tetragonal Hf₂Ni in I4/mcm / MS2 / N(E) within ~0.2 eV of E_F: 1.003 states/eV per atom